First-principles data

[PBE] Fe2Pt3PdNi2 (space group Cmmm), neutral Fe-on-Pd antisite, 32-atom cell: density of states within about 0.4 eV of the Fermi energy = 0.884 states/eV per atom, spin polarization around the Fermi energy = -47.81 %, total spin magnetic moment of the cell = 40.01 μB, largest on-site spin moment = 3.217 μB
[PBEsol] antifluorite Be2B (space group Fm-3m, cubic), silicon-on-beryllium substitution, 1 out of 32: density of states within about 0.4 eV of the Fermi energy = 0.252 states/eV per atom
[revTPSS] GeSi3C3Sn (space group Cm): density of states within about 0.4 eV of the Fermi energy = 0.098 states/eV per atom
[PBEsol] FeNiB2 (space group Amm2), Pd substituting for Ni, 1 in 6: density of states within about 0.4 eV of the Fermi energy = 0.459 states/eV per atom, spin polarization around the Fermi energy = -6.99 %, total spin magnetic moment of the cell = 5.84 μB, largest on-site spin moment = 1.057 μB